Simulation summary

We ran vdW-DF2 on Ir5Pt (space group Cmmm) and found that its lowest q = 0 optical phonon frequency ν_opt (minus sign if imaginary) is 88.58 1/cm.
We ran LDA on Si5CGe4 (space group I-4m2, no. 119) (12 GPa) and found that its lowest q = 0 optical phonon frequency ν_opt (minus sign if imaginary) is 61.17 1/cm.
When Ga3Al4N7 (gallium aluminum nitride) (space group R3m, no. 160) is calculated with r2SCAN, the lowest q = 0 optical phonon frequency ν_opt (minus sign if imaginary) is 78.15 1/cm, the direction-averaged lattice contribution to the thermal conductivity at 300 K is 115.1 W/m-K, the κph(300 K) perpendicular to the c axis is 142.6 W/m-K, the c-axis κ_lat at 300 K is 60.08 W/m-K and the mean phonon thermal conductivity κph at 300 K, excluding phonon-isotope scattering is 123.4 W/m-K.
When pyrophyllite dehydroxylate (Al2Si4O11) (-0.75% strain applied along the [010] axis) is calculated with SevenNet-l3i5+D3(BJ) (machine-learned potential), the lowest q = 0 optical phonon frequency ν_opt (minus sign if imaginary) is 52.91 1/cm.
We ran rVV10 on α-stannous selenide (-1.6% strain applied along the [100] axis) and found that its lowest q = 0 optical phonon frequency ν_opt (minus sign if imaginary) is 27.81 1/cm.
We ran r2SCAN on RhPdCuAl (space group F-43m) (at 12 GPa) and found that its lowest q = 0 optical phonon frequency ν_opt (minus sign if imaginary) is 202.5 1/cm.
We ran PBEsol on Ga4AlN2As3 (space group R3m, no. 160) and found that its lowest q = 0 optical phonon frequency ν_opt (minus sign if imaginary) is 45.52 1/cm.
We ran HSE06 on AgCuAl3 (space group I4mm) and found that its lowest q = 0 optical phonon frequency ν_opt (minus sign if imaginary) is 39.37 1/cm.
When GaAl2BAs4 (space group P3m1, no. 156) is calculated with optB88-vdW, the lowest q = 0 optical phonon frequency ν_opt (minus sign if imaginary) is 58.98 1/cm.
We ran PBEsol on the Ta-Rh compound TaRh2 (space group Cmcm, no. 63) (ε_biax = -2.4% in the (010) plane) and found that its lowest q = 0 optical phonon frequency ν_opt (minus sign if imaginary) is 95.45 1/cm.
When RbKSe (rubidium potassium selenide) (space group F-43m, no. 216) is calculated with PBEsol, the lowest q = 0 optical phonon frequency ν_opt (minus sign if imaginary) is 96.74 1/cm, the orientationally averaged electronic relative permittivity εr,∞ is 3.388, the direction-averaged lattice contribution to the thermal conductivity at 300 K is 1.412 W/m-K, the mean phonon thermal conductivity κph at 300 K, excluding phonon-isotope scattering is 1.418 W/m-K, the mean long-wavelength refractive index is 1.841 and the signed birefringence (nε − nω) is 0.000.
We ran PET-OMat-S (machine-learned potential) on Zr3Co4Ge4 (zirconium cobalt germanide) (space group Immm, no. 71) ((001) biaxial strain, ε∥ = -2.4%, ε⊥ = 0) and found that its lowest q = 0 optical phonon frequency ν_opt (minus sign if imaginary) is 92.80 1/cm.